{"compound": "ScAlCr2S6", "space_group": "R3", "method": "r2SCAN", "theoretical minimum direct band gap [eV]": 1.21}
{"compound": "AgCuSc2O4", "space_group": "P-6m2", "method": "HSE06", "theoretical minimum direct band gap [eV]": 3.57, "theoretical E_gap with SO coupling [eV]": 3.06}
{"compound": "ScInVCl6", "space_group": "P-31c", "method": "HSE06", "theoretical minimum direct band gap [eV]": 3.15}
{"compound": "Ba6AsP2N", "space_group": "P2_1/c", "method": "HSE06", "theoretical minimum direct band gap [eV]": 1.25, "theoretical E_gap with SO coupling [eV]": 1.24}
{"compound": "C4H12N2O6V2", "space_group": "P2_1/c", "method": "HSE06", "theoretical minimum direct band gap [eV]": 4.96, "theoretical E_gap with SO coupling [eV]": 4.92}
{"compound": "C13H10N2O4", "space_group": "P2_1", "method": "HSE06", "theoretical minimum direct band gap [eV]": 3.46, "theoretical E_gap with SO coupling [eV]": 3.18}
{"compound": "La4Bi2O9", "space_group": "P1", "method": "HSE06", "theoretical minimum direct band gap [eV]": 3.82, "theoretical E_gap with SO coupling [eV]": 3.47, "theoretical Eg^dir (with SOC) [eV]": 3.68}
{"compound": "MgNb2Ir3Sb3", "space_group": "Cc", "method": "HSE06", "theoretical minimum direct band gap [eV]": 1.26, "theoretical E_gap with SO coupling [eV]": 1.15, "theoretical Eg^dir (with SOC) [eV]": 1.25}
{"compound": "Y3SbO7", "space_group": "Cmcm", "method": "GW (G₀W₀@r2SCAN)", "theoretical minimum direct band gap [eV]": 5.77, "quasi-particle pole strength at the valence band top": 0.78, "spectral weight of the quasiparticle peak at the CBM": 0.83, "theoretical E_gap with SO coupling [eV]": 5.51, "theoretical Eg^dir (with SOC) [eV]": 5.77}
{"compound": "HfSeS", "space_group": "P3m1", "method": "GW (G₀W₀@r2SCAN)", "theoretical minimum direct band gap [eV]": 2.76, "quasi-particle pole strength at the valence band top": 0.77, "spectral weight of the quasiparticle peak at the CBM": 0.77, "theoretical E_gap with SO coupling [eV]": 1.67, "theoretical Eg^dir (with SOC) [eV]": 2.58}
{"compound": "NH4NiWSe4", "space_group": "P1", "method": "HSE06", "theoretical minimum direct band gap [eV]": 1.75, "theoretical E_gap with SO coupling [eV]": 1.67}
{"compound": "KGeVTe3", "space_group": "P2_1/m", "method": "HSE06", "theoretical minimum direct band gap [eV]": 0.62, "theoretical E_gap with SO coupling [eV]": 0.35}
{"compound": "RbReH2Cl8", "space_group": "P-1", "method": "HSE06", "theoretical minimum direct band gap [eV]": 0.96}
{"compound": "ZrH2S", "space_group": "R3m", "method": "r2SCAN", "theoretical minimum direct band gap [eV]": 0.67}
{"compound": "Cs2BaNb2O7", "space_group": "C2/m", "method": "HSE06", "theoretical minimum direct band gap [eV]": 3.89, "theoretical E_gap with SO coupling [eV]": 3.41}
{"compound": "Ce4AuN4Br3", "space_group": "Amm2", "method": "HSE06", "theoretical minimum direct band gap [eV]": 2.10, "theoretical E_gap with SO coupling [eV]": 2.02, "theoretical Eg^dir (with SOC) [eV]": 2.05}